formula  space group  functional  remark  E_mix (ref. Mg₂SnGeN₄ and Mg₂SnSiN₄, both Pc) [meV atom⁻¹]
Mg₄Sn₂SiGeN₈  P1  LAK  doubtful: it includes the strain energy of another functional's geometry  2.700